Y2InN3 in C2/m was studied in MACE-MPA-0+D3(BJ) (machine-learned potential), where its shear modulus (Hill average) equals 97.59 GPa, its Young's modulus (Hill average) equals 243.4 GPa, its highest zone-centre vibration of the computed cell equals 542.9 cm⁻¹, its energy relative to the Immm order equals -14.00 meV/atom, its Poisson's ratio (Hill average) equals 0.247 and its longitudinal speed of sound in a polycrystal equals 6.582 km/s.